Calculations on a Mo atom (in C5MoO5; bonded to 5 C and O, and to 3 Ni of the surface) of reacted Mo(CO)6 (split into C5MoO5 (on Ni) and CO (on Ni)) on clean Ni(111) surface (adsorbed at an areal density of 1.20/nm²) with PBEsol ΔSCF on r2SCAN+rVV10 geometries (remark: its lab check passed, but had no case like this; its calibration, in a metal, may not carry over; other products may be lower; less sure for a transition metal in a compound) yield a binding energy of the Mo 3d5/2 photoemission line (zero at the Fermi level, calibrated using one measured line) of 227.61 eV.
Calculations on the reaction BH3* + Cl* → BH2* + HCl* on Ir(111) precovered with 7.8 Cl per nm² (1.03 nm² cell) with optB88-vdW//rev-vdW-DF2 (remark: the same calculation in rev-vdW-DF2 missed its lab check on clean surfaces' barriers; the layer rearranges into a higher form than its reference, and a lower one may exist; an adsorbed state may be short-lived; the search may have missed a lower arrangement of the layer; further bonds break past the saddle) yield a reverse activation energy relative to the separately adsorbed products of 0.80 eV.